DFT results

Compound & Space group & System & Method & Remark & Result \\
\hline
sapphire (Al$_{2}$O$_{3}$) & - & complex of a N substitutional on O and a Ga substitutional on Al, most stable geometry for each charge state & DD-r2SCAN & not checked against measurements & relaxation volume in charge state -1 with the Fermi level at the valence band maximum 5.9 Å³; relaxation volume for q = -1, E$_{F}$ at the CBM -2.2 Å³; change in formation energy per unit tensile biaxial strain in the (001) plane for charge state -1 with the Fermi level at the valence band maximum -259 meV/%; dE_f/dε for uniaxial stress ∥ [100] (ε > 0 in tension, q = -1, E$_{F}$ = E$_{VBM}$, min. over orientations) -99 meV/%; formation energy change per unit tensile strain under [100] uniaxial stress, highest value over orientations, q = -1, E$_{F}$ at the valence band maximum -82 meV/% \\
monoclinic ZrO$_{2}$ & P2$_{1}$/c, #14 & complex of a Nb substitutional on Zr and a Mg substitutional on Zr, most stable geometry for each charge state & r²SCAN & not checked against measurements & relaxation volume in charge state -1 with the Fermi level at the valence band maximum -3.3 Å³; relaxation volume for q = -1, E$_{F}$ at the CBM -3.4 Å³; change in formation energy per unit tensile biaxial strain in the (001) plane for charge state -1 with the Fermi level at the valence band maximum 71 meV/%; rate of change of formation energy with axial tensile strain, stress applied along [100] only, charge -1, electron chemical potential at the valence band maximum -17 meV/% \\
polar orthorhombic HfO$_{2}$ & Pca2$_{1}$, #29 & complex of a Ta substitutional on Hf and an Al substitutional on Hf, most stable geometry for each charge state & r²SCAN & not checked against measurements & relaxation volume in charge state +1 with the Fermi level at the valence band maximum -5.9 Å³; relaxation volume for q = +1, E$_{F}$ at the CBM -4.1 Å³ \\
3C-SiC & F$\bar{4}$3m, #216 & Sc substitutional on Si, most stable geometry for each charge state & r²SCAN & not checked against measurements & relaxation volume in charge state -1 with the Fermi level at the valence band maximum 10.0 Å³; relaxation volume for q = -1, E$_{F}$ at the CBM 10.5 Å³; change in formation energy per unit tensile biaxial strain in the (001) plane for charge state -1 with the Fermi level at the valence band maximum -191 meV/%; rate of change of formation energy with axial tensile strain, stress applied along [110] only, charge -1, electron chemical potential at the valence band maximum -102 meV/% \\
α-quartz SiO$_{2}$ & P3$_{2}$21, #154 & complex of Na at an interstitial site and a S substitutional on O, most stable geometry for each charge state & HSE06 & not checked against measurements & relaxation volume ΔV$_{rel}$ of the 0 charge state 39.6 Å³ \\
GaN & - & complex of a Zn substitutional on Ga and a F substitutional on N, most stable geometry for each charge state & r²SCAN & not checked against measurements & relaxation volume in charge state +1 with the Fermi level at the valence band maximum 6.4 Å³; relaxation volume for q = +1, E$_{F}$ at the CBM 12.1 Å³; change in formation energy per unit tensile biaxial strain in the (001) plane for charge state +1 with the Fermi level at the valence band maximum -154 meV/%; rate of change of formation energy with axial tensile strain, stress applied along [100] only, charge +1, electron chemical potential at the valence band maximum -52 meV/% \\
GaAs & - & Cr substitutional on Ga, most stable geometry for each charge state & HSE06 & - & relaxation volume in charge state +1 with the Fermi level at the valence band maximum 1.6 Å³; relaxation volume for q = +1, E$_{F}$ at the CBM 20.3 Å³; change in formation energy per unit tensile biaxial strain in the (001) plane for charge state +1 with the Fermi level at the valence band maximum -8 meV/%; rate of change of formation energy with axial tensile strain, stress applied along [110] only, charge +1, electron chemical potential at the valence band maximum -4 meV/% \\
AlN & - & complex of a Zn substitutional on Al and a S substitutional on N, most stable geometry for each charge state & HSE06 & not checked against measurements & relaxation volume ΔV$_{rel}$ of the 0 charge state 14.9 Å³; slope of the defect formation energy versus biaxial strain in the (001) plane (tensile positive) for charge state 0 -281 meV/%; strain derivative of the defect formation energy for uniaxial stress along [100] (tensile strain positive), charge state 0, minimum over defect orientations -108 meV/%; maximum ∂E$_{form}$/∂ε over orientations, uniaxial tension along [100] with lateral relaxation, charge state 0 -96 meV/% \\
β-Ga$_{2}$O$_{3}$ & C2/m, #12 & complex of a Hf substitutional on Ga and a Ca substitutional on Ga, most stable geometry for each charge state & DD-r2SCAN & not checked against measurements & relaxation volume in charge state +1 with the Fermi level at the valence band maximum 21.4 Å³; relaxation volume for q = +1, E$_{F}$ at the CBM 28.6 Å³ \\